DFT results

An H on metal at interstitial H (charge -1) in amorphous In-Ga-Zn-O (In:Ga:Zn = 1:1:4) was studied in DFT-r2SCAN (remark: such values missed their lab check, which had only other elements; a learned potential made the glass; some sites include a lasting rearrangement of the glass; most sites probably have a lower form), where its absolute ²H quadrupole coupling constant C_Q, averaged over 24 sites equals 0.057 MHz, its ²H C_Q magnitude (min. of 24 sites) equals 0.030 MHz, its largest ²H NMR quadrupolar coupling magnitude C_Q in a set of 24 sites equals 0.084 MHz, its 1σ scatter of absolute ²H C_Q values over 24 sites equals 0.016 MHz, its mean ²H abs(C_Q), 4 sites bonded to 1 In and 1 Zn equals 0.058 MHz and its mean magnitude of the nuclear quadrupole coupling constant C_Q of ²H over the 9 sites bonded to 2 Zn equals 0.055 MHz. An H on metal at an O vacancy holding one H (charge +1) in amorphous Ga-Zn-O with Ga:Zn = 1:2 was studied in DFT-r2SCAN (remark: such values missed their lab check, which had only other elements; a learned potential made the glass; some sites include a lasting rearrangement of the glass), where its absolute ²H quadrupole coupling constant C_Q, averaged over 21 sites equals 0.065 MHz, its ²H C_Q magnitude (min. of 21 sites) equals 0.037 MHz, its largest ²H NMR quadrupolar coupling magnitude C_Q in a set of 21 sites equals 0.089 MHz, its 1σ scatter of absolute ²H C_Q values over 21 sites equals 0.013 MHz, its mean ²H abs(C_Q), 13 sites bonded to 1 Ga and 1 Zn equals 0.067 MHz and its mean magnitude of the nuclear quadrupole coupling constant C_Q of ²H over the 5 sites bonded to 2 Zn equals 0.055 MHz. A hydroxyl's H at an O vacancy holding two H (charge +2) in amorphous In-Ga-Zn-O (In:Ga:Zn = 2:1:2) was studied in LAK on r2SCAN geometries (remark: such values missed their lab check, which had only other elements; a learned potential made the glass; some sites aren't minima in HSE06; some sites include a lasting rearrangement of the glass), where its absolute ²H quadrupole coupling constant C_Q, averaged over 7 sites equals 0.220 MHz, its ²H C_Q magnitude (min. of 7 sites) equals 0.149 MHz, its largest ²H NMR quadrupolar coupling magnitude C_Q in a set of 7 sites equals 0.274 MHz and its 1σ scatter of absolute ²H C_Q values over 7 sites equals 0.046 MHz. A hydroxyl's H at interstitial H (charge +1) in amorphous In-Zn-O with In:Zn = 5:1 was studied in LAK on r2SCAN geometries (remark: such values missed their lab check, which had only other elements; a learned potential made the glass; some sites include a lasting rearrangement of the glass), where its absolute ²H quadrupole coupling constant C_Q, averaged over 28 sites equals 0.228 MHz, its ²H C_Q magnitude (min. of 28 sites) equals 0.134 MHz, its largest ²H NMR quadrupolar coupling magnitude C_Q in a set of 28 sites equals 0.309 MHz, its 1σ scatter of absolute ²H C_Q values over 28 sites equals 0.049 MHz, its avg. absolute ²H QCC (C_Q, 6 sites, attached O bonded to 2 In + 1 Zn) equals 0.237 MHz and its mean abs(C_Q) of ²H over 17 sites where the attached O is coordinated by 3 In equals 0.221 MHz. Within DFT-r2SCAN, an H on metal at an O vacancy holding one H (charge +1) in amorphous In-Ga-Zn-O (In:Ga:Zn = 5:1:3) (remark: such values missed their lab check, which had only other elements; a learned potential made the glass; some sites aren't minima in HSE06; some sites include a lasting rearrangement of the glass) is found to have a mean ²H abs(C_Q), 3 sites bonded to 1 In and 1 Zn of 0.056 MHz. Within HSE06 on r2SCAN geometries, an H on metal at an O vacancy holding one H (charge +1) in amorphous Ga-Zn-O with Ga:Zn = 1:5 (remark: such values missed their lab check, which had only other elements; a learned potential made the glass; some sites include a lasting rearrangement of the glass) is found to have a mean magnitude of the nuclear quadrupole coupling constant C_Q of ²H over the 4 sites bonded to 3 Zn of 0.046 MHz. An H on metal at an O vacancy holding one H (charge +1) in amorphous In-Ga-O with In:Ga = 2:1 was studied in LAK on r2SCAN geometries (remark: such values missed their lab check, which had only other elements; a learned potential made the glass; some sites aren't minima in HSE06; some sites include a lasting rearrangement of the glass), where its mean magnitude of the nuclear quadrupole coupling constant C_Q of ²H over the 5 sites bonded to 3 In equals 0.038 MHz and its mean ²H abs(C_Q), 8 sites bonded to 1 In and 1 Ga equals 0.064 MHz. Within DFT-r2SCAN, a hydroxyl's H at an O vacancy holding two H (charge +2) in amorphous In-Ga-Zn-O (In:Ga:Zn = 1:2:1) (remark: such values missed their lab check, which had only other elements; a learned potential made the glass; some sites include a lasting rearrangement of the glass) is found to have an absolute ²H quadrupole coupling constant C_Q, averaged over 8 sites of 0.229 MHz, a ²H C_Q magnitude (min. of 8 sites) of 0.137 MHz, a largest ²H NMR quadrupolar coupling magnitude C_Q in a set of 8 sites of 0.306 MHz and a 1σ scatter of absolute ²H C_Q values over 8 sites of 0.057 MHz. A hydroxyl's H at an O vacancy holding two H (charge +2) in amorphous Ga-Zn-O with Ga:Zn = 5:1 was studied in LAK on r2SCAN geometries (remark: such values missed their lab check, which had only other elements; a learned potential made the glass), where its absolute ²H quadrupole coupling constant C_Q, averaged over 8 sites equals 0.209 MHz, its ²H C_Q magnitude (min. of 8 sites) equals 0.070 MHz, its largest ²H NMR quadrupolar coupling magnitude C_Q in a set of 8 sites equals 0.275 MHz and its 1σ scatter of absolute ²H C_Q values over 8 sites equals 0.069 MHz. Within DFT-r2SCAN, an H on metal at an O vacancy holding two H (charge +2) in amorphous In-Ga-Zn-O (In:Ga:Zn = 1:4:1) (remark: such values missed their lab check, which had only other elements; a learned potential made the glass; some sites aren't minima in HSE06; some sites include a lasting rearrangement of the glass) is found to have an absolute ²H quadrupole coupling constant C_Q, averaged over 9 sites of 0.071 MHz, a ²H C_Q magnitude (min. of 9 sites) of 0.041 MHz, a largest ²H NMR quadrupolar coupling magnitude C_Q in a set of 9 sites of 0.100 MHz, a 1σ scatter of absolute ²H C_Q values over 9 sites of 0.018 MHz, a mean magnitude of the nuclear quadrupole coupling constant C_Q of ²H over the 3 sites bonded to 1 Ga of 0.075 MHz and a mean magnitude of the nuclear quadrupole coupling constant C_Q of ²H over the 3 sites bonded to 2 Ga of 0.088 MHz.